crystal, space group, system, method, remark, formation energy per atom [eV per atom]
Sn3S2Se4, No. 12, -, PBE+D3(BJ), -, -0.42
Ga3Al2As2Sb3, Cm, -, DFT-PBEsol, -, -0.20
Na2TaNbO6, No. 5, -, DFT-PBE, -, -2.56
FePTe3, No. 12, "2D sheet, 1 layer", DFT-r2SCAN, doubtful: it includes the strain energy of another functional's geometry, 0.09